DFT results

bare Ru(0001), dicarbonyl(methylcyclopentadienyl)(nitrosyl)molybdenum adsorbed, 1.01 nm² cell by r²SCAN+rVV10 => molecular adsorption energy (negative if bound) -5.00 eV
methylated a-SiO2 representing SiOCH, with surface densities of 2.8 nm⁻² for Si-CH3 and 1.4 nm⁻² for OH, bis(cyclopentadienyl)cobalt adsorbed, 1.45 nm² periodic slab model by rev-vdW-DF2//r²SCAN+rVV10 (remark: not checked against measurements; one patch of a glass that a learned potential made; the slab may have a lower form) => molecular adsorption energy (negative if bound) -0.60 eV
NH2/NH-terminated amorphous Si3N4 (4.3 NH2/nm², 4.3 NH/nm²), benzaldehyde adsorbed, 1.16 nm² periodic slab model by rev-vdW-DF2//r²SCAN+rVV10 (remark: not checked against measurements; one patch of a glass that a learned potential made; the slab has a lower form) => molecular adsorption energy (negative if bound) -0.73 eV
W (110), bare, MoCl5 adsorbed on a full inhibitor layer of CF3COOH (bound by CF3COOH → C2OF3* + O* + ½ H2; 3.4 per nm²), less one molecule per cell,, 1.48 nm² periodic slab model by rev-vdW-DF2//r²SCAN+rVV10 (remark: not checked against measurements) => molecular adsorption energy (negative if bound) -2.06 eV
bare TiN(100), bis(tert-butylimido)bis(dimethylamido)molybdenum adsorbed on a full inhibitor layer of butanal (bound by butanal → C4H7O* + ½ H2; 5.6 per nm²), 1.78 nm² cell by optB88-vdW//r²SCAN+rVV10 (remark: not checked against measurements; its electronic state is in doubt) => molecular adsorption energy (negative if bound) -1.01 eV